First-principles data

With r²SCAN+rVV10, we obtain for Br3 Cd1 In1 [No. 62] a density of 5.16 g/cm³, an energy above competing phases of 40 meV/atom and a cohesive energy of 2.57 eV/atom.
Calculations on As24 Ga16 Ge3 Zn5 [No. 3] with r2SCAN yield a density of 5.29 g/cm³, an energy above competing phases of 20 meV/atom, a cohesive energy of 3.13 eV/atom and a states at Fermi level of 0.17 per eV per atom.
Calculations on B2 Hf1 Ni1 O6 [No. 148] with r²SCAN+U yield a density of 6.09 g/cm³ and an energy above competing phases of 0 meV/atom.
With r2SCAN, we obtain for C2 Te1 Zr3 [No. 164] a density of 7.10 g/cm³, an energy above competing phases of 55 meV/atom, a cohesive energy of 6.74 eV/atom and a states at Fermi level of 0.31 per eV per atom.
Calculations on Hg2 Ru6 Ta11 [No. 139] with r2SCAN yield a density of 15.42 g/cm³, an energy above competing phases of 50 meV/atom, a cohesive energy of 6.88 eV/atom and a states at Fermi level of 0.30 per eV per atom.
Calculations on In2 Pd1 Sr1 [No. 63] with r2SCAN yield a density of 7.12 g/cm³, an energy above competing phases of -36 meV/atom, a cohesive energy of 3.37 eV/atom and a states at Fermi level of 0.40 per eV per atom.
Calculations on Ag4 O5 Te1 [No. 15] with r2SCAN yield a density of 7.75 g/cm³, an energy above competing phases of 10 meV/atom and a cohesive energy of 3.34 eV/atom.
Calculations on Ga4 Ni3 Sb1 [No. 160] with r2SCAN yield a density of 7.91 g/cm³, a cohesive energy of 3.79 eV/atom and a states at Fermi level of 0.273 per eV per atom.
Calculations on La7 O16 [No. 8] with r2SCAN yield a density of 5.72 g/cm³, an energy above competing phases of 58 meV/atom and a cohesive energy of 5.98 eV/atom.
Calculations on Ni2 Tm2 Zr1 [No. 58] with r2SCAN yield a density of 8.94 g/cm³, an energy above competing phases of 36 meV/atom and a states at Fermi level of 0.94 per eV per atom.
Calculations on Cs2 F6 Na1 Tl1 [No. 225] with r²SCAN+rVV10 yield a density of 5.69 g/cm³, an energy above competing phases of -43 meV/atom and a cohesive energy of 3.78 eV/atom.
With r2SCAN, we obtain for Cs2Na10Pt14Cu8Zn [C2/m] a density of 9.46 g/cm³, an energy above competing phases of 43 meV/atom, a cohesive energy of 3.82 eV/atom and a states at Fermi level of 0.38 per eV per atom.